{"compound": "amorphous InGaZnO4 with a surface OH density of 6.9 nm⁻²", "system": "surface Ga atom (bonded to 4 O, and to N of the adsorbate; 0.6 Å below the adsorbate-free surface's top heavy atom) beside intact adsorbed Ta(NMe2)5, coverage 0.86 per nm²", "method": "r2SCAN ΔSCF on r2SCAN+rVV10 geometries", "remark": "its lab check passed, but had no case like this; one small patch, and a learned potential made the glass; the surface is metastable, as it has a lower form; at best metastable, as a reacted form is lower", "core-level Ga 2p3/2 binding-energy shift (relative to the substrate's own line) [eV]": 0.13, "initial-state part of the Ga 2p3/2 shift (relative to the substrate's own line) [eV]": -0.04, "final-state (screening) part of the Ga 2p3/2 shift (relative to the substrate's own line) [eV]": 0.17}